Calculated properties

Task: estimate the r2SCAN shifted to the HSE06 gap + spin-orbit coupling result for Nb2Ir2InBi (No. 122).
Answer: index of refraction at 589 nm for light polarized perpendicular to the c-axis 6.23 and refractive index nc at 589 nm 6.32

Task: estimate the r2SCAN+U+rVV10 shifted to the HSE06 gap result for Cs3HgMn2Cl9 (No. 166).
Answer: index of refraction at 589 nm for light polarized perpendicular to the c-axis 1.81 and refractive index nc at 589 nm 1.84

Task: estimate the r2SCAN shifted to the HSE06 gap result for CsReF8 (No. 129).
Answer: index of refraction at 589 nm for light polarized perpendicular to the c-axis 1.70 and refractive index nc at 589 nm 1.66

Task: estimate the r2SCAN shifted to the HSE06 gap + spin-orbit coupling result for TlPbAlF6 (Imma).
Answer: real part of the refractive index for E ∥ a at 589 nm 1.70, refractive index nb at 589 nm 1.72 and refractive index nc at 589 nm 1.71

Task: estimate the r2SCAN+rVV10 shifted to the HSE06 gap result for C9H15BN8 (No. 2).
Answer: n (λ = 589 nm, E at 17° to a) 1.58, refractive index at 589 nm in a direction 24° from the b axis 1.70 and refractive index at 23° from [001] at a wavelength of 589 nm 1.76

Q: What does r2SCAN shifted to the HSE06 gap give for Pb2RuF8 (No. 12)?
A: The refractive index at 46° from [001] at a wavelength of 589 nm is 1.74, the refractive index nb at 589 nm is 1.75 and the n (λ = 589 nm, E at 26° to a) is 1.80.

Task: estimate the r2SCAN+rVV10 shifted to the HSE06 gap result for Cs2SrThSe4 (No. 10).
Answer: refractive index at 43° from [001] at a wavelength of 589 nm 2.25, refractive index nb at 589 nm 2.35 and n (λ = 589 nm, E at 26° to a) 2.36

Q: What does r2SCAN+U shifted to the HSE06 gap give for VOF (Pmn21)?
A: The real part of the refractive index for E ∥ a at 589 nm is 2.52, the refractive index nb at 589 nm is 2.29 and the refractive index nc at 589 nm is 2.53.